Simulation summary

Task: estimate the PBEsol result for the band of the torsion of OH bonded to Mo (the lower in wavenumber of 2 such; one mode per cell) at the reacting site after the step O-MoCl3(OH)* + H2O → O-MoCl2(OH)2* + HCl (earlier: MoCl5 binds at O-H and loses Cl as HCl, then H2O replaces the grafted group's Cl with OH, releasing HCl) on α-cristobalite SiO2(101) with 4.9 single silanols per nm² (1.6 nm² cell) (remark: such values missed their lab check in r2SCAN+rVV10; the product may have lower forms).
Answer: ω_harm 463 cm-1